Computed values

Al diffusion along the Σ7 (321)[-111] symmetric tilt grain boundary in fcc Cu; RPBE (remark: the same calculation in r2SCAN missed its lab check); Em of the Al–vacancy complex on Cu sites, ∥ [-111] 0.67 eV; Em of the Al–vacancy complex on Cu sites, ∥ [1-45] 0.67 eV; aluminum interstitial or interstitialcy migration barrier in the [-111] direction 0.81 eV; aluminum interstitial or interstitialcy migration barrier in the [1-45] direction 0.81 eV